- amorphous SiO2 with 2.1 OSiMe3 and 2.1 OH per nm², etch step (*O)3Si(OH) + HF(g) + NH3(g) → (*O)3SiF + H2O(g) + NH3(g) (HF replacing OH, with NH3 as the proton's relay), at the Si that starts bonded to O at 1.60, O at 1.61, O at 1.62 and O at 1.65 Å, whose 1.62 Å bond breaks, 1.45 nm² cell: RPBE//r²SCAN+rVV10 (remark: r2SCAN+rVV10 missed its lab check on barriers; a proton is already shared or passed in the adsorbed state; one patch of a glass that a learned potential made; one site of one small amorphous model) Ea (from the adsorbed state) 1.02 eV, overall reaction barrier, taken as the greatest climb from any state to a later one on the energy profile including desorption 1.02 eV
- hydroxylated monoclinic HfO2(-111) slab carrying 2.3 bridging and 2.3 terminal OH groups per square nanometer, band of the O-H stretch of hydrogen-bonded OH bonded to two Hf (one mode per cell) at the reacting site after the step O-H* + RuCp2 → O-Ru(C5H5)* + CpH, lateral cell size 1.3 nm²: rev-vdW-DF2 (remark: not checked against measurements; the product may have lower forms) surface-normal component of the infrared intensity per cell 21 km/mol